Calculated properties

harmonic transition-state theory on RPBE//rev-vdW-DF2 gives the reaction MoCp(CO)2(NO)* → Mo(CO)2(NO)* + (Cp)* on Mo(110) precovered with 11.4 H per nm² (slab cell with a surface area of 1.75 nm²) (remark: DFT didn't follow the whole path; may be too fast, as any rise to the separated fragments isn't counted) a common logarithm of the reaction probability per surface collision from the gas phase at 300 °C, layer blocking not included of -23.4.
harmonic transition-state theory on rev-vdW-DF2 gives the reaction Ru(acac)2(CO)2* → Ru(CH3C(O)CHC(CH2)O)(acac)(CO)2* + H* on Ru(0001) precovered with 12.6 Si per nm² (1.59 nm² cell, acac: acetylacetonate) (remark: this method missed its lab check on clean surfaces' barriers; the layer has a lower arrangement that the search missed; the barrier may be far too high, as the path may not begin at the reactant's lowest pose; the surface itself rearranges; the layer rearranges into a lower form than its reference; the search may have missed a lower arrangement of the layer; only an estimate, as no saddle converged; may be too fast, as any rise to the separated fragments isn't counted) a log10 of the reaction probability per incident gas molecule at 300 °C of -6.3.